DFT results

According to rev-vdW-DF2, CH<sub>3</sub>CH<sub>2</sub>C* on Si-terminated TaSi<sub>2</sub>(10-12) (remark: this method missed its lab check) has a formation energy w.r.t. CH<sub>4</sub>(g) + H<sub>2</sub>(g) of 1.82 eV.
At the LAK on r²SCAN geometries level, an In atom (bonded to 6 O at 2.13 to 2.21 Å) in amorphous In-Ga-Zn-O (In:Ga:Zn = 2:1:1) (defect-free, quenched sample 5) (remark: such values missed their lab check, which had only other elements; a learned potential made the glass) shows an indium-115 quadrupolar coupling C_Q of -83 MHz.
At the r²SCAN on r²SCAN+rVV10 geometries level, intact adsorbed AsH3 on amorphous HfO<sub>2</sub> surface with OH at an areal density of 6.7 nm⁻² (coverage 0.84 per nm²) (remark: one small patch, and a learned potential made the glass) shows a ΔE<sub>vac</sub> relative to the adsorbate-free surface of -0.12 eV.
At the HSE06 on r²SCAN geometries level, an O atom (bonded to 2 In and 1 Ga; to 3 In and 1 Ga without the defect; 3.09 Å from the defect) at interstitial H (charge -1; as a hydroxyl; nearest metals Zn at 2.6 Å, Ga at 2.6 Å, In at 2.8 Å, Ga at 2.9 Å and Zn at 3.3 Å) in amorphous In-Ga-Zn-O (In:Ga:Zn = 3:2:1) (remark: such values missed their lab check; a learned potential made the glass; metals trap two of the electrons, and in HSE06 such forms are almost never as stable as charge +1; includes a lasting rearrangement of the glass) shows a ¹⁷O quadrupole coupling constant (C_Q) of 3.63 MHz.
According to r²SCAN+rVV10, AlEt3 adsorbed on bare RuAl(110) (coverage 1.00 per nm², intact) has a net Bader charge of the adsorbate of 0.23 e and a Φ(with adsorbate) − Φ(without adsorbate) of -0.78 eV.
According to transition-state theory on optB88-vdW//r²SCAN+rVV10, bis(dimethylamino)dimethylsilane adsorbed on model ruthenium native oxide, disordered RuO<sub>2</sub> on Ru(0001), OH density 3.8 per nm² (1.57 nm² cell) (remark: not checked against measurements; includes a change of the surface's moments; includes a rearrangement of the surface; its electronic state is in doubt; one patch of a glass that a learned potential made) has an activation energy for molecular desorption from the Arrhenius equation at 250 °C of 1.42 eV, a log10(k<sub>des</sub>/s⁻¹) for molecular desorption at 150 °C of 3.3, a log10(k<sub>des</sub>/s⁻¹) for molecular desorption at 250 °C of 6.5, a log10(k<sub>des</sub>/s⁻¹) for molecular desorption at 350 °C of 8.7 and a log10(k<sub>des</sub>/s⁻¹) for molecular desorption at 450 °C of 10.2.
According to harmonic transition-state theory on r²SCAN+rVV10//rev-vdW-DF2, the splitting of Rh(acac)2 adsorbed on Rh(211) into surface-bound Rh(CH<sub>3</sub>C(O)CHC(CH<sub>2</sub>)O)(acac) and one H adatom (acac: acetylacetonate) (remark: the same calculation in rev-vdW-DF2 missed its lab check on barriers; the slab's lower magnetic state isn't used) has a log₁₀ of the forward rate constant k<sub>f</sub> (s⁻¹) at 200 °C of 9.3, a log₁₀ of the forward rate constant k<sub>f</sub> (s⁻¹) at 300 °C of 9.5, a log₁₀ of the forward rate constant k<sub>f</sub> (s⁻¹) at 400 °C of 9.7 and a log10 of the reverse rate constant in s⁻¹ at 300 °C, per site at unit coverages of 4.6.
According to r²SCAN+rVV10 with HSE06 band edges + a hydrogenic model with r²SCAN's band mass, a lithium interstitial in α-GeTe (remark: a lower state may be missing; spin-orbit coupling matters here, and is left out; this method missed its lab check) has an E(0/+) - E<sub>VBM</sub> of 0.72 eV and an E<sub>CBM</sub> - E(0/+) of 0.00 eV.
At the r²SCAN+rVV10 level, Hf(OiPr)4 adsorbed on α-cristobalite SiO2(101) with 4.9 single silanols per nm² (coverage 0.61 per nm², intact) (remark: this method missed its lab check; counts from the monomer, though the vapour can be largely dimers; at best metastable, as a reacted form is lower in r2SCAN+rVV10) shows an adsorption energy E<sub>ads</sub> (negative = exothermic) of -1.69 eV.
According to HSE06-D3(BJ)//r²SCAN+rVV10 with a CCSD(T) cluster correction, the reaction Si-H* + MoOF4 → Si-F* + MoHOF3 on Si(100)-2×1:H, with a single H on every dimer atom (1.18 nm² cell) (remark: not checked against measurements) has a reaction energy from the separated reactants to the adsorbed products of -0.62 eV.
According to LDA on r²SCAN+rVV10 geometries, a short-circuited V(110)/HfO<sub>2</sub>(001)/V(110) capacitor with a polar Pca2_1 film (8 cation planes thick, bcc V strained to fit the film, abrupt single-domain model, polarization counted from cubic fluorite) (remark: not checked against measurements) has an out-of-plane electric field E<sub>film</sub> (negative if opposed to the polarization P) of -1.5 MV/cm.
According to rev-vdW-DF2, an adlayer of dmbd on Ru(0001) (1.59 nm² cell, dmbd: 2,3-dimethylbutadiene) has a Φ at 0.6 adsorbates per nm² of 4.52 eV, an adsorbate Bader charge, averaged over the adlayer, at 0.6 adsorbates/nm² of -0.37 e, a Φ at 1.3 adsorbates per nm² of 4.05 eV, an adsorbate Bader charge, averaged over the adlayer, at 1.3 adsorbates/nm² of -0.50 e, a Φ at 1.9 adsorbates per nm² of 3.64 eV and an adsorbate Bader charge, averaged over the adlayer, at 1.9 adsorbates/nm² of -0.53 e.
At the r2SCAN level, an In atom (bonded to 5 O; 3.62 Å from the defect) at interstitial H (charge +1; as a hydroxyl; nearest metals Zn at 2.3 Å, Ga at 2.4 Å, Ga at 2.7 Å, Zn at 2.9 Å and Zn at 3.1 Å) in amorphous In-Ga-Zn-O (In:Ga:Zn = 1:1:2) (remark: not checked against measurements; a learned potential made the glass; includes a lasting rearrangement of the glass; without the cell's charged background, about 0.2 eV higher per unit of positive charge; with the core hole its sign may differ) shows an initial-state indium 1s core-electron binding energy minus its mean value in the film without defects of 0.42 eV and an initial-state In 1s core-level shift (CLS) from the same atom's binding energy in the pristine structure of -0.05 eV.
At the scalar-relativistic r²SCAN level, the iron–copper neutral-atom pair in isolation (lowest electronic state found, spin-unrestricted) shows a ⟨S²⟩ value at R = 0.25 Å of 0.83, a ⟨S²⟩ value at R = 0.3 Å of 0.79, a ⟨S²⟩ value at R = 0.35 Å of 0.76, a ⟨S²⟩ value at R = 0.4 Å of 3.76, a ⟨S²⟩ value at R = 0.45 Å of 0.75 and a ⟨S²⟩ value at R = 0.5 Å of 1.15.
At the harmonic transition-state theory on rev-vdW-DF2 level, the reaction TiCl₄* + AlCl₃* → AlCl₄* + TiCl₃* on the Al-terminated Al₃Ti(110) surface (remark: this method missed its lab check on barriers; the program warned about an electronic state; close to its periodic image, so may depend on the cell's size; only an estimate, as no saddle converged) shows a log10(k<sub>f</sub>/s⁻¹) at 200 °C, per site at unit coverages of -0.1, a log10(k<sub>f</sub>/s⁻¹) at 300 °C, per site at unit coverages of 2.3, a log10(k<sub>f</sub>/s⁻¹) at 400 °C, per site at unit coverages of 3.9 and a log10 of the reverse rate constant in s⁻¹ at 300 °C, per site at unit coverages of 8.1.
According to optB88-vdW//rev-vdW-DF2, Mo(111) with adsorbed cyclo-C(CHCH<sub>2</sub>)CHCHCHCHCH (remark: the same calculation in rev-vdW-DF2 missed its lab check on binding energies) has a harmonic ΔG<sub>ads</sub> at 200 °C, 10 Pa of -1.61 eV, a harmonic ΔG<sub>ads</sub> at 300 °C, 10 Pa of -1.30 eV and a harmonic ΔG<sub>ads</sub> at 400 °C, 10 Pa of -1.00 eV.
According to PBEsol, an As_Si substitutional defect at the Σ5 (210)[001] symmetric tilt GB in NiSi<sub>2</sub> (fluorite) (one solute atom per 1.30 nm²) (remark: not checked against measurements; the cut leaves faces that lie above the crystal's plain ones) has a change in Griffith work of interfacial separation per solute atom (Rice-Wang, negative if embrittling), solute at the energetically preferred site on either fracture surface of -0.98 eV.
According to HSE06 on r²SCAN geometries, a Zn atom (neighbours O at 1.96, 2.00 and 2.06 Å; H at 1.59 Å; nearest metal In at 3.05 Å; 1.59 Å from the defect) at an O vacancy holding two H (charge 0; as two H on metals; the missing O was bonded to 2 In and 2 Zn; nearest metals Zn at 1.8 Å, Zn at 2.0 Å, In at 2.2 Å, Ga at 3.4 Å and Ga at 3.5 Å) in a-InGaZnO<sub>4</sub> (cooling rate 270 K/ps) (remark: such values missed their lab check; a learned potential made the glass; includes a lasting rearrangement of the glass) has a zinc-67 quadrupolar coupling C_Q of -24.1 MHz and an asymmetry parameter of the nuclear quadrupole interaction of 0.80.
According to r²SCAN+rVV10, the band of the N-C stretch of CH3 bonded to N (the 3rd highest in wavenumber of 3 such; 2 modes per cell) at the reacting site after the step N-H* + Hf(NEtMe)4 → N-Hf(NEtMe)3* + HNEtMe on β-Si<sub>3</sub>N<sub>4</sub>(0001) surface terminated with 6.0 NH<sub>2</sub> and 6.0 NH per nm² (1.5 nm² cell) (remark: not checked against measurements; the product may have lower forms) has an out-of-plane IR intensity per cell of 2.7 km/mol.
At the r2SCAN level, an O atom (bonded to 2 In and 1 Ga; 2.06 Å from the defect) at an O vacancy holding two H (charge +2; as one H on metal and a hydroxyl; the missing O was bonded to 3 In and 1 Ga; nearest metals In at 2.1 Å, Ga at 2.1 Å, In at 2.4 Å, In at 2.6 Å and In at 3.3 Å) in amorphous In-Ga oxide (In:Ga = 2:1) (remark: such values missed their lab check; a learned potential made the glass) shows a ¹⁷O quadrupole coupling constant (C_Q) of 5.30 MHz and an asymmetry parameter of the nuclear quadrupole interaction of 0.80.
According to scalar-relativistic LDA, the bromine–osmium neutral-atom pair in isolation (lowest electronic state found, spin-unrestricted) (remark: unlike r2SCAN's) has a net number of unpaired spins at a separation of 1.5 Å of 1.
According to B3LYP-D4/C-PCM, the first intermediate in the aqueous cleavage of the Ge-Ge bond of GeH3-GeH3 (a cluster model of germanium) by F⁻ (3 further explicit waters, etchant at 1 mol/L, direct path with no adduct; at this point: with the bond broken and a new group on the center) has an interatomic distance r(Ge-Ge) for the bond to the departing group of 3.572 angstrom, a length of the new Ge-F bond of 1.869 angstrom and a new bond–leaving group bond angle of 163 deg.
At the scalar-relativistic PBE0 level, an isolated pair of neutral Ca and Rh atoms (lowest electronic state found, relative to the separate atoms) (remark: not checked against measurements) shows an interatomic potential at 0.6 Å of 903.4 eV, an interatomic potential at 0.7 Å of 528.2 eV, an interatomic potential at 0.8 Å of 304.3 eV, an interatomic potential at 0.9 Å of 179.3 eV, an interatomic potential at 1 Å of 108.4 eV and an interatomic potential at 1.1 Å of 66.25 eV.
According to HSE06//r²SCAN+rVV10, the removal of one surface atom as H2O(g) on hydroxylated monoclinic ZrO2(-111), with 4.5 bridging OH per nm², after adsorbing 4.5 HCl per nm² (1.33 nm² cell) (remark: not checked against measurements; a rebuilt layer, which a real surface needn't reach; an upper bound) has a lowest-energy removal cost among the sites examined, any ligands taken off the surface of 1.03 eV.